First-principles data

formula, case, theory, remark, result
N_O in amorphous Ga-Zn oxide (Ga:Zn = 1:1), "at an O site originally bonded to Ga at 1.83 Å, Zn at 1.97 Å, Zn at 2.07 Å, Zn at 2.31 Å", HSE06, "a learned potential made the glass; not checked against measurements, and a related check on crystals missed; one site in one model", "reaction energy for filling the oxygen vacancy with ½N2 (charge state 0 → -1, Fermi level at the CBM, negative if favorable) -0.19 eV; reaction energy for filling the oxygen vacancy with ½N2 (charge state +2 → -1, Fermi level at the CBM, negative if favorable) -2.15 eV"
N_O in low-density a-InGaZnO4 (4.75 g/cm³), "at an O site originally bonded to Zn at 1.95 Å, Zn at 2.00 Å, Zn at 2.05 Å, In at 2.06 Å", HSE06 (relaxed in HSE06), "a learned potential made the glass; not checked against measurements, and a related check on crystals missed; one site in one model", "reaction energy for filling the oxygen vacancy with ½N2 (charge state 0 → -1, Fermi level at the CBM, negative if favorable) 0.79 eV; reaction energy for filling the oxygen vacancy with ½N2 (charge state +2 → -1, Fermi level at the CBM, negative if favorable) 0.37 eV"
chlorine substituting for oxygen in amorphous indium gallium zinc oxide (In:Ga:Zn = 5:1:6), "at an O site originally bonded to Zn at 1.94 Å, Zn at 1.97 Å, Zn at 2.03 Å, In at 2.10 Å", HSE06 (relaxed in HSE06), a learned potential made the glass; not checked against measurements; one site in one model, "reaction energy for filling the oxygen vacancy with ½Cl2 (charge state 0 → +1, Fermi level at the CBM, negative if favorable) -1.97 eV; reaction energy for filling the oxygen vacancy with ½Cl2 (charge state +2 → +1, Fermi level at the CBM, negative if favorable) -1.40 eV"
fluorine substituting for oxygen in amorphous indium gallium zinc oxide (In:Ga:Zn = 1:1:2), mean over 4 sites with 2 Ga + 1 Zn around the replaced O, HSE06, a learned potential made the glass; not checked against measurements, "reaction energy for filling the oxygen vacancy with ½F2 (charge state 0 → +1, Fermi level at the CBM, negative if favorable) -4.17 eV"
fluorine substituting for oxygen in amorphous indium gallium zinc oxide (In:Ga:Zn = 3:1:2), "at an O site originally bonded to Ga at 1.95 Å, In at 2.08 Å, In at 2.19 Å, In at 2.27 Å", r2SCAN, a learned potential made the glass; not checked against measurements; one site in one model, "reaction energy for filling the oxygen vacancy with ½F2 (charge state 0 → +1, Fermi level at the CBM, negative if favorable) -3.78 eV; reaction energy for filling the oxygen vacancy with ½F2 (charge state +2 → +1, Fermi level at the CBM, negative if favorable) -4.59 eV"
Cl_O in amorphous In-Zn oxide (In:Zn = 2:1), "at an O site originally bonded to In at 2.13 Å, In at 2.17 Å, In at 2.18 Å, In at 2.24 Å", HSE06, a learned potential made the glass; not checked against measurements; one site in one model, "reaction energy for filling the oxygen vacancy with ½Cl2 (charge state +2 → +1, Fermi level at the CBM, negative if favorable) -0.30 eV"
F on O's site in amorphous In-Ga oxide (In:Ga = 1:2), "at an O site originally bonded to Ga at 1.81 Å, Ga at 1.86 Å, In at 2.06 Å", HSE06, a learned potential made the glass; not checked against measurements; one site in one model, "reaction energy for filling the oxygen vacancy with ½F2 (charge state 0 → +1, Fermi level at the CBM, negative if favorable) -3.68 eV; reaction energy for filling the oxygen vacancy with ½F2 (charge state +2 → +1, Fermi level at the CBM, negative if favorable) -4.72 eV"
chlorine substituting for oxygen in amorphous indium gallium zinc oxide (In:Ga:Zn = 4:2:3), "at an O site originally bonded to Ga at 1.89 Å, Ga at 1.92 Å, In at 2.29 Å, In at 2.30 Å", HSE06, a learned potential made the glass; not checked against measurements; one site in one model, "reaction energy for filling the oxygen vacancy with ½Cl2 (charge state 0 → +1, Fermi level at the CBM, negative if favorable) -1.64 eV; reaction energy for filling the oxygen vacancy with ½Cl2 (charge state +2 → +1, Fermi level at the CBM, negative if favorable) -0.72 eV"